[LAK on r2SCAN geometries] amorphous InGaZnO4 cooled from the melt at 3 K/ps, O atom (bonded to 1 Ga and 2 Zn; to 1 In, 1 Ga and 2 Zn without the defect; 2.79 Å from the defect) at interstitial H (charge -1; as H on metal; nearest metals Ga at 1.6 Å, Zn at 2.0 Å, Ga at 2.7 Å, Ga at 2.8 Å and Zn at 3.0 Å) (remark: such values missed their lab check; a learned potential made the glass; usually not the lowest form at this charge): ¹⁷O QCC (C_Q) = 3.25 MHz